## Pd8SnSi2 [C2/m]
DFT-r2SCAN results
CIE 1976 lightness: 79
a* value: -1
CIELAB b*: 4
C* (CIELAB color): 4

## LaAgSn [P63/mmc]
DFT-r2SCAN results
CIE 1976 lightness: 73
a* value: -1
CIELAB b*: 4
C* (CIELAB color): 4

## BaAu2Zn2 [P4/nmm]
DFT-r2SCAN results
CIE 1976 lightness: 82
a* value: 3
CIELAB b*: -6
C* (CIELAB color): 7

## tetragonal WSi2 [I4/mmm]
DFT-r2SCAN results
CIE 1976 lightness: 74
a* value: 0.00
CIELAB b*: -6
C* (CIELAB color): 6

## Y6Cu2Al [Immm]
DFT-r2SCAN results
CIE 1976 lightness: 78
a* value: 3
CIELAB b*: 4
C* (CIELAB color): 5

## Y4Ni4In [C2/m]
DFT-r2SCAN results
CIE 1976 lightness: 80
a* value: 2
CIELAB b*: 3
C* (CIELAB color): 3

## ScCuZn [Amm2]
DFT-r2SCAN results
CIE 1976 lightness: 80
a* value: 0.00
CIELAB b*: 11
C* (CIELAB color): 11

## UNi5 [F-43m]
DFT-r2SCAN results
CIE 1976 lightness: 83
a* value: -1
CIELAB b*: 4
C* (CIELAB color): 4

## Mo2SbSe2 [P21/m]
DFT-r2SCAN results
CIE 1976 lightness: 72
a* value: -1
CIELAB b*: -2
C* (CIELAB color): 2

## TbAuAl [Pnma]
DFT-r2SCAN results
CIE 1976 lightness: 77
a* value: 3
CIELAB b*: 8
C* (CIELAB color): 8

## AgGa4Al5 [C2/m]
DFT-r2SCAN results
CIE 1976 lightness: 96
a* value: 0.00
CIELAB b*: 1
C* (CIELAB color): 1

## Ti2Pd2Au [Cmcm]
DFT-r2SCAN results
CIE 1976 lightness: 75
a* value: -1
CIELAB b*: 2
C* (CIELAB color): 2

## Zr6BSb2 [P-62m]
DFT-r2SCAN results
CIE 1976 lightness: 77
a* value: 1
CIELAB b*: 12
C* (CIELAB color): 12

## SrAg2BSe4 [I222]
DFT-r2SCAN results
CIE 1976 lightness: 45
a* value: 3
CIELAB b*: -16
C* (CIELAB color): 16

## CaSc2GaO [P4/mmm]
DFT-r2SCAN results
CIE 1976 lightness: 78
a* value: -1
CIELAB b*: 6
C* (CIELAB color): 6

## Fe5Ni4 [I4/mmm]
DFT-r2SCAN results
CIE 1976 lightness: 84
a* value: 0.00
CIELAB b*: 3
C* (CIELAB color): 3

## Mg2MoRu [P4mm]
DFT-r2SCAN results
CIE 1976 lightness: 80
a* value: -2
CIELAB b*: -2
C* (CIELAB color): 3

## Sc3Ni4Zn [R-3m]
DFT-r2SCAN results
CIE 1976 lightness: 71
a* value: 4
CIELAB b*: 3
C* (CIELAB color): 5

## HfTaW [Imma]
DFT-r2SCAN results
CIE 1976 lightness: 80
a* value: -1
CIELAB b*: -4
C* (CIELAB color): 4

## Ba2IrPtN [P4/mmm]
r²SCAN+rVV10 results
CIE 1976 lightness: 73
a* value: 1
CIELAB b*: 1
C* (CIELAB color): 2

## La2WC2 [P42/mnm]
DFT-r2SCAN results
CIE 1976 lightness: 76
a* value: -1
CIELAB b*: 5
C* (CIELAB color): 5

## ZrIr3Si2 [C2/m]
DFT-r2SCAN results
CIE 1976 lightness: 75
a* value: -1
CIELAB b*: 1
C* (CIELAB color): 1

## La5Al5Sn [P-6m2]
DFT-r2SCAN results
CIE 1976 lightness: 80
a* value: 1
CIELAB b*: 0.00
C* (CIELAB color): 1

## La2PdAuGe2 [P-6m2]
DFT-r2SCAN results
CIE 1976 lightness: 66
a* value: 14
CIELAB b*: -3
C* (CIELAB color): 15